First-principles data

MACE-MPA-0 (machine-learned potential) predicts that IrCo₂Ga [F4̄3m] (remark: without LO-TO splitting) has a highest optical phonon frequency at Γ of 198 1/cm.

PBEsol predicts that a Sc₃Ta₂NbC₆(010) slab [C2/m] (d_slab = 9.5 Å) has a surface energy per unit area of 3.37 J m⁻².